Q: What does r²SCAN+rVV10 with HSE06 band edges give for rhombohedral AlF$_{3}$(0001) on top of rhombohedral CaSnO$_{3}$(0001)?
A: The VBO (AlF$_{3}$ − CaSnO$_{3}$) is -8.56 eV and the CBO (AlF$_{3}$ − CaSnO$_{3}$) is -2.62 eV.